Computed values

FeNi3Si2 (space group P-3m1), at 12 GPa by GGA-PBE => volume change -5.222 %